Computed values

LaY (P-6m2) by DFT (LDA) (remark: without LO-TO splitting) => top optical phonon 104 cm⁻¹
As2Ga4InP3 (Cm) by PET-OMAD-S (machine-learned potential) (remark: without LO-TO splitting) => top optical phonon 359 cm⁻¹
MnNi4 (I4/mmm) by PET-OMat-S (machine-learned potential) (remark: without LO-TO splitting) => top optical phonon 282 cm⁻¹
As5Ga4In (R3m) by DFT (PBE) (remark: without LO-TO splitting) => top optical phonon 259 cm⁻¹
Ge2SSe (P21/m) by DFT (LDA) (remark: without LO-TO splitting) => top optical phonon 298 cm⁻¹
Al4Li5 (P-3m1) by DFT (PBEsol) (remark: without LO-TO splitting) => top optical phonon 396 cm⁻¹
C2HfNb (P-6m2) by DFT (PBE) (remark: without LO-TO splitting) => top optical phonon 670 cm⁻¹
RuPd2NiGe2 (P-4m2) by DFT (PBEsol) (remark: without LO-TO splitting) => top optical phonon 286 cm⁻¹
B2NP (R3m) by PET-MAD-S 1.6 (machine-learned potential) (remark: without LO-TO splitting) => top optical phonon 1010 cm⁻¹
Hf3SSe5 (Cm) by PET-OMat-S+D3(BJ) (machine-learned potential) (remark: without LO-TO splitting) => top optical phonon 291 cm⁻¹
Ni4Pt3 (C2/m) by PET-OMat-S (machine-learned potential) (remark: without LO-TO splitting) => top optical phonon 249 cm⁻¹
cadmium tin diphosphide (P3m1) by PET-OMat-S (machine-learned potential) (remark: without LO-TO splitting) => top optical phonon 309 cm⁻¹
As4S3Se3 (Cm) by MACE-MPA-0+D3(BJ) (machine-learned potential) (remark: without LO-TO splitting) => top optical phonon 330 cm⁻¹
Br2Cl3K5 (Immm) by PET-OMat-S (machine-learned potential) (remark: without LO-TO splitting) => top optical phonon 158 cm⁻¹
Al2CaPb2Zr (I4mm) by PET-MAD-S 1.6 (machine-learned potential) (remark: without LO-TO splitting) => top optical phonon 276 cm⁻¹
F2LaN2V (Imma) by PET-MAD-S 1.6 (machine-learned potential) (remark: without LO-TO splitting) => top optical phonon 992 cm⁻¹